[optB88-vdW//rev-vdW-DF2] CHC adsorbed on Ir(211) precovered with 5.5 O per nm², 1.09 nm² cell (remark: the same calculation in rev-vdW-DF2 missed its lab check on clean surfaces): formation energy (against CH4(g) and H2(g)) = 2.06 eV, change in adsorption energy from the clean surface (positive if weaker) = 0.42 eV
[optB88-vdW//rev-vdW-DF2] CHNH adspecies on the Si-terminated (011) surface of IrSi (cell axes b < a < c) (remark: the same calculation in rev-vdW-DF2 missed its lab check): formation energy (against CH4(g), NH3(g) and H2(g)) = 0.88 eV
[optB88-vdW//rev-vdW-DF2] acac adsorbed on Si-terminated CoSi2(111) precovered with 4.0 Si per nm², 1.49 nm² cell, acac: acetylacetonate (remark: the same calculation in rev-vdW-DF2 missed its lab check on clean surfaces; the surface itself rearranges): formation energy (against CH4(g), H2O(g) and H2(g)) = 3.72 eV
[HSE06 (relaxed in HSE06)] one added water molecule (whole or as two hydroxyls) in amorphous InGaZnO4 (cooled at 3 K/ps), at a site beside a void where it rests at charge 0 as two hydroxyls, with O bonded to Zn at 1.94 Å, Zn at 2.10 Å, In at 2.24 Å, and O bonded to Zn at 2.13 Å, In at 2.23 Å, In at 2.26 Å, Fermi level at the conduction band minimum, against water vapour (remark: a learned potential made the glass; not checked against measurements, and a related check on crystals missed; without dispersion; one site in one model): formation energy (charge 0) = -0.71 eV
[r²SCAN+rVV10//rev-vdW-DF2] CH₃N(CH)CH₂ adsorbate on Ni-terminated δ-Ni₂Si(100) (lattice axes b < a < c) (remark: the same calculation in rev-vdW-DF2 missed its lab check): formation energy (against CH4(g), NH3(g) and H2(g)) = 3.33 eV
[HSE] an O vacancy in amorphous In-Ga oxide (In:Ga = 3:1), mean over 5 sites with 2 In + 1 Ga around the O site, Fermi level at the conduction band minimum, against ½O2 (remark: a learned potential made the glass; not checked against measurements; some of its traps are shallow in r2SCAN, and may ionise in a larger cell): formation energy (charge 0) = 3.63 eV
[r²SCAN] O-site N dopant in amorphous InGaZnO (In/Ga/Zn = 1/1/4), at an O site originally bonded to Zn at 1.91 Å, Zn at 1.95 Å, Zn at 1.96 Å, In at 2.18 Å, Fermi level at the conduction band minimum, against ½N2 and ½O2 (remark: a learned potential made the glass; not checked against measurements, and a related check on crystals missed; one site in one model): formation energy (charge +1) = 5.72 eV
[HSE] interstitial H near the interface of amorphous Al2O3 on amorphous SiO2, 3.5 Å into the amorphous SiO2 from interface 2, bonded to 1 O at charge +1, bonded to 2 Al at charge -1, Fermi level at the VBM of amorphous Al2O3, against H2 molecules (remark: one site in one model; not checked against measurements): formation energy (charge 0) = 2.28 eV